compound & space group & case & theory & remark & result \\
\hline
Ce3AlN & Pm-3m & - & DFT-PBEsol & - & enthalpy of formation -0.73 eV per atom \\
orthorhombic Ca₂MnO₃ & No. 71 & - & DFT (r2SCAN) & - & mean density of states in a window of roughly ±0.2 eV centred on EF 0.112 states/eV per atom; spin polarisation of the electronic states near the Fermi level 8.09 %; largest single-site spin moment (m_max) 3.101 Bohr magnetons \\
wurtzite-stannite Ag₂ZnSiS₄ & - & - & PET-OMat-S (machine-learned potential) & - & softest optical mode frequency at q = 0 (negative if unstable) 35.36 1/cm \\
Ni6AgSb & P-6m2 & - & SevenNet-l3i5 (machine-learned potential) & without LO-TO splitting & ω_max(Γ) 258 1/cm \\
tetragonal MgScNO & No. 123 & at 7.5 gigapascals & DFT-PBEsol & - & softest optical mode frequency at q = 0 (negative if unstable) 259.2 1/cm; average κL at 300 K 35.91 W m⁻¹ K⁻¹; κL perpendicular to c at 300 K 36.74 W m⁻¹ K⁻¹; lattice thermal conductivity in the c direction at 300 K 34.23 W m⁻¹ K⁻¹; Tr(κL)/3 at 300 K with zero isotopic mass variance 37.51 W m⁻¹ K⁻¹ \\
InCuSnS3 & P21/m & - & DFT (r2SCAN) & - & theoretical VBM–CBM gap 0.95 eV \\
monoclinic Ta₄V₄AlSn₃ & No. 10 & - & DFT-PBEsol & - & mean density of states in a window of roughly ±0.4 eV centred on EF 0.848 states/eV per atom; Voigt–Reuss–Hill shear modulus 79.24 GPa; Young's modulus E in the Hill approximation 206.9 GPa; maximum zone-centre phonon frequency ω_max of the modelled cell 457.5 1/cm; enthalpy of mixing ΔH_mix from the Imma end members TaVSn and TaVAl -6.278 meV atom⁻¹; ν_VRH 0.306 \\
orthorhombic Mg₃CaO₄ & No. 47 & - & DFT-PBEsol & - & average volume per atom 10.5 Å3/atom \\
Ti2PtN & R-3m & - & DFT-PBEsol & - & room-temperature resistivity 23.2 μΩ-cm \\
monoclinic ZnPt₂Si₂ & No. 12 & with the lattice vectors of MgPt₂Si₂ & hybrid DFT (HSE06) & - & mean density of states in a window of roughly ±0.2 eV centred on EF 0.278 states/eV per atom \\
cubic Ta₃W₅ & No. 229 & - & DFT-PBEsol & - & average volume per atom 16.3 Å3/atom \\
rhombohedral Ra₄SbP₃H₄ & No. 160 & - & hybrid DFT (HSE06) & - & theoretical VBM–CBM gap 1.42 eV \\